formula, space group, system, theory, remark, result
ordered Hf₀.₅Zr₀.₅O₂, #7, "nearest-neighbor Ti_Hf–Mg_Hf pair, ordered alloy, lowest-energy configuration for each charge state", DD-r2SCAN, the pair may not be bound; the supercell may bias an open shell's anisotropy; not checked against measurements, "lowest principal value of the elastic dipole (positive if it expands the crystal) (charge -3, Fermi level at the valence band top) -2.2 eV; middle principal value of the elastic dipole (positive if it expands the crystal) (charge -3, Fermi level at the valence band top) 7.1 eV; highest principal value of the elastic dipole (positive if it expands the crystal) (charge -3, Fermi level at the valence band top) 8.4 eV"
O vacancy near the interface of amorphous HfO₂ on monolayer WS₂, -, "site in the amorphous HfO₂ film, 1.6 Å off interface 2, CN = 3 (Hf)", HISS, one site in one model; shallow levels aren't counted; the defect moves or rebonds away from this site; a lower structure may be missing, stable charge across the gap of monolayer WS2 2 e
dissociation of Mo(NH₃)(PF₃)₃* into Mo(PF₃)₃* and NH₃* on Mo/N-terminated β-Mo₂N(001), -, -, optB88-vdW//rev-vdW-DF2, the same calculation in rev-vdW-DF2 missed its lab check, activation barrier from the adsorbed reactant 0.03 eV
MoC, P-6m2, Ni on C's site, optB86b-vdW on r2SCAN geometries, not checked against measurements, solution energy (against bulk Ni and diamond) 4.62 eV
a-HfO₂ with OH coverage of 6.7 nm⁻², -, "surface Hf atom (bonded to 6 O, and to N of the adsorbate; 3.0 Å below the adsorbate-free surface's top heavy atom) beside the adsorbed product of the step O-Hf(NMe2)3* + H2O → O-Hf(NMe2)2(OH)* + HNMe2 (earlier: Hf(NMe2)4 binds at O-H and loses NMe2 as HNMe2), 0.84 nm⁻² coverage", HSE06 ΔSCF on r2SCAN+rVV10 geometries, "its lab check passed, but had no case like this; one small patch, and a learned potential made the glass; the product may have lower forms; less sure for a transition metal in a compound", core-level Hf 4f7/2 binding-energy shift (relative to the substrate's own line) 0.50 eV
monoclinic zirconium oxide, -, "nearest-neighbor C_O–C_O pair, charge -1, spin 1/2, on the O site with 4 Zr at a mean 2.21 Å and the O site with 3 Zr at a mean 2.09 Å, about C1 symmetry, nucleus: Zr with 6 O at 2.11 to 2.21 Å and 1 C at 2.41 Å, 2.95 Å from the atom with the most spin", DD-PBE0 on HSE06 geometries, this charge is never the stable one, net spin on the atom (in its Voronoi cell) 0.069 electrons
GeO₂ in non-crystalline form, -, "one H2 molecule, at one cell's bottleneck, in a ring of 7 Ge and 7 O atoms, centred 2.31 Å from the nearest atom of the undisturbed glass, closest contact H to O 2.49 Å", r2SCAN+rVV10, "a learned potential made the glass; one of the path's saddles is unconfirmed, so the barrier may be too low", length of the hop over the barrier 5.7 Å; largest net move of an atom of the glass in the hop over the barrier 0.0 Å; barrier of that single hop from its shallower side (at coarser settings) 0.23 eV; barrier of that single hop from its deeper side (at coarser settings) 0.24 eV
polar orthorhombic (Pca21) Hf0.5Zr0.5O2 with Y on 12.5% of the cation sites and W on 6.25% of the cation sites, -, "stress-free, one quasi-random Hf13Zr13Y4W2O64 cell, uniform polarization reversal with oxygen crossing the cation planes, through Pbcm", r2SCAN+rVV10, not checked against measurements, "switching barrier 165.7 meV per formula unit; energy of the reversed state relative to the start, with the dopants left in place 3.3 meV per formula unit; spontaneous polarization (half the charge switched along c) 70.6 μC/cm²"
amorphous ternary oxide containing indium and gallium in a mole ratio of 1 to 2, -, "In atom (neighbours O at 2.06, 2.07 and 2.10 Å; H at 1.72 Å; nearest metal Ga at 2.89 Å; 1.72 Å from the defect) at interstitial H (charge -1; as H on metal; nearest metals In at 1.7 Å, In at 2.3 Å, Ga at 3.0 Å, In at 3.1 Å and Ga at 3.1 Å)", LAK ΔSCF on r2SCAN geometries, "not checked against measurements; a learned potential made the glass; usually not the lowest form at this charge; without the cell's charged background, about 0.2 eV higher per unit of positive charge", core-level In 3d binding-energy shift (relative to its element's mean in the defect-free film) 0.14 eV
amorphous ternary oxide containing gallium and zinc in a mole ratio of 1 to 1, -, "O atom (bonded to 2 Ga and 1 Zn; 2.75 Å from the defect) at an O vacancy holding two H (charge 0; as two H on metals; the missing O was bonded to 2 Ga and 1 Zn; nearest metals Ga at 1.8 Å, Ga at 2.1 Å, Zn at 2.1 Å, Ga at 3.5 Å and Zn at 3.7 Å)", r2SCAN, such values missed their lab check; a learned potential made the glass, quadrupole coupling C_Q of ¹⁷O 4.40 MHz; field-gradient asymmetry η 0.67
low-cristobalite SiO₂(101) (single-silanol coverage: 4.9 nm⁻²), -, "those unreacted O-H bonds that were held in place (3 per cell) around the step O-HfCl3* + MeNH2 → O-HfCl2(NHMe)* + HCl (earlier: HfCl4 binds at O-H and loses Cl as HCl), simulation cell of 1.6 nm²", finite-field PBEsol, not checked against measurements; another conformer than in r2SCAN+rVV10; each bond is taken as a local mode, "summed infrared intensity of their stretches (before the step, field normal to the surface) 30 km/mol"
"interstitial hydrogen in amorphous indium–gallium–tin–zinc oxide, In:Ga:Sn:Zn = 2:1:1:2", -, "sample #1, 145 atoms", HSE06 (relaxed in HSE06) + transition-state theory with r2SCAN prefactors, "a learned potential made the glass; the activation energy is too high, to judge by measurements on In-Ga-Zn oxides", "log10 of the defect's diffusivity in cm²/s (charge +1, at 100 °C) -19.4; log10 of the defect's diffusivity in cm²/s (charge +1, at 200 °C) -15.5; log10 of the defect's diffusivity in cm²/s (charge +1, at 300 °C) -13.0; log10 of the defect's diffusivity in cm²/s (charge +1, at 400 °C) -11.3"
reaction AlH2(Cp)* → AlH(Cp)* + H* on Al/Cu-terminated θ-CuAl2(101), -, -, harmonic transition-state theory on RPBE//rev-vdW-DF2, an earlier saddle may be higher, "log10 of the forward rate constant in s⁻¹ (200 °C) 13.0; log10 of the forward rate constant in s⁻¹ (300 °C) 13.1; log10 of the forward rate constant in s⁻¹ (400 °C) 13.1; log10 of the backward rate constant in s⁻¹ (300 °C, per site at unit coverages) 7.8; log10 of the reaction probability per collision from the gas (300 °C) -0.3"
individual gold atom adsorbed on the (0001) surface of titanium under an equibiaxial compressive strain of 1.5%, -, -, transition-state theory on PBEsol, "not checked against measurements; the program warned about an electronic state; only a scale, as the barrier is under 3 kT", rate per path of hopping in the easiest direction (250 °C) 1.7e+11 s⁻¹; rate per path of hopping in the easiest direction (400 °C) 2.9e+11 s⁻¹
substitutional N on the O site near the interface of SiO₂ on the polar faces of Al₀.₂₅Ga₀.₇₅N, -, "SiO₂/Al₀.₂₅Ga₀.₇₅N interface #2 (N-polar, (000-1)), 2.5 Å on the amorphous SiO₂ side, bonded to 2 Si", HSE06, one site in one model, "net spin moment (charge state +1) 0.00 μB; length of the N atom's shortest bond, to O (charge state +1) 1.476 Å; intrinsic atomic orbital (IAO) charge of the N atom (charge state +1) -0.63 e"
Rh(CH₂CHCH₂)₃_ads → Rh(CH₂CHCH₂)₂_ads + CH₂CHCH₂_ads on the Rh(211) slab (areal density of preadsorbed CH₂CHCH₂ = 2.2 nm⁻²), -, A = 1.78 nm², rev-vdW-DF2, "this method missed its lab check on clean surfaces' barriers; no saddle, as the path falls straight to the products", energy of the proposed path's top above the adsorbed reactant 0.03 eV; energy of the proposed path's top relative to the gas-phase reactant -2.12 eV